Calculated properties

compound	system	theory	remark	result
hydroxylated (101) surface of α-cristobalite SiO2 with 4.9 single silanol groups nm⁻²	etch step (*NH)3SiF + HF(g) + H2O(g) → (*NH)2SiF2 + *NH2 + H2O(g) (HF breaking the Si-N back bond, with H2O as the proton's relay; NH in place of three of the site's O neighbours), 1.63 nm² supercell	HSE06-D3(BJ)//r2SCAN+rVV10	not checked against measurements	combined adsorption energy of the two reactant molecules before reaction (negative = exothermic) -1.23 eV; energy of reaction at the most favorable site found, from isolated reactants to desorbed products -0.58 eV; final-state energy before desorption, relative to the separated reactants -1.02 eV
a-InGaZnO4 (cooling rate 3 K/ps)	O atom (neighbours Ga at 1.90 Å (which has 4 O), In at 2.20 Å (7 O), In at 2.21 Å (6 O), In at 2.57 Å (6 O); 3.27 Å from the defect) at an O vacancy (charge 0; the missing O was bonded to 2 Ga and 1 Zn; nearest metals Ga at 1.4 Å, Zn at 1.4 Å, Ga at 2.1 Å, Zn at 3.5 Å and Zn at 3.6 Å)	r2SCAN with half a core hole	such values missed their lab check; a learned potential made the glass	oxygen K-edge absorption threshold shift ΔE relative to the same atom in the absence of the defect -0.14 eV; shift in the center of gravity of the O K-edge absorption relative to the same atom without the defect 0.02 eV
reaction Ru(tmm)(CO)3* + O* → Ru(CO)3* + CH2C(CH2)CH2O* on Ru(0001)	tmm: trimethylenemethane	harmonic transition-state theory on rev-vdW-DF2	this method missed its lab check on barriers; DFT didn't follow the whole path	log10 of the forward reaction rate per site in s⁻¹ at unit coverages and 200 °C -5.8; log10 of the forward reaction rate per site in s⁻¹ at unit coverages and 300 °C -2.5; log10 of the forward reaction rate per site in s⁻¹ at unit coverages and 400 °C -0.2; log10 of the site-normalized backward rate constant in s⁻¹ at unit coverages, 300 °C -1.7
a free-standing (001) film of 6 cation layers cut from polar orthorhombic (Pca21) HfO2	polar axis c, with 1 × (OH⁻ added on the positive face and H⁺ added on the negative face) per 26 Å² cell	r2SCAN+rVV10	not checked against measurements	layer-averaged cation Bader charge (cation layer 1, numbered from the positive face of the polarisation) 2.62 e; layer-averaged cation Bader charge (cation layer 2, numbered from the positive face of the polarisation) 2.66 e; layer-averaged cation Bader charge (cation layer 3, numbered from the positive face of the polarisation) 2.66 e; layer-averaged cation Bader charge (cation layer 4, numbered from the positive face of the polarisation) 2.66 e; layer-averaged cation Bader charge (cation layer 5, numbered from the positive face of the polarisation) 2.66 e; layer-averaged cation Bader charge (cation layer 6, numbered from the positive face of the polarisation) 2.62 e